Computed values

crystal	space group	system	functional	V/N [Å³ per atom]
delafossite YCuO2	#166	-2% uniaxial deformation along [11-20]	DFT (r2SCAN)	15.2
Hg2Br3I	#8	-	rVV10	33.8
WMoRhAg	Pmmm	-	GAM	15.7
MgSn2P2	#36	-	hybrid DFT (HSE06)	24.9